Computed values

When spinel Y$_{2}$CdS$_{4}$ (#227) ((001) plane strained biaxially by +1%, remaining dimensions unchanged) is calculated with DFT (r2SCAN), the static permittivity is 13.

When MoReS$_{3}$Se (#156) is calculated with DFT (r2SCAN), the density of states within about 0.4 eV of the Fermi level is 0.395 states/eV per atom, the spin polarisation near the Fermi level is 31.49 % and the largest spin moment on one atom is 0.648 μB.

When GeSi$_{3}$ (#12) is calculated with GFN1-xTB (tight binding), the volume is 23 Å³ per atom.

When B2 AlPd (#221) is calculated with PBE+SOC, the density of states within about 0.2 eV of the Fermi level is 0.317 states/eV per atom.

We ran r2SCAN+D3(BJ) on Cu$_{2}$CdSnO$_{4}$ (#107) (at 10 GPa) and found that its change in volume is -9.195 %.

When InVTe4 (P-6m2) (spins alternating (10-10) planes) is calculated with PBE+D3(BJ), the density is 7.057 g/cm³ and the mean distance to the nearest neighbour is 2.837 Å.

We ran SevenNet-l3i5 (machine-learned potential) on InGaPAs (#8) and found that its energy of formation is -0.3 eV per atom.

When CoPdNi$_{2}$ (#12) (uniaxial strain ∥ [100]: +1%) is calculated with PET-OMat-S (machine-learned potential), the volume is 12 Å³ per atom.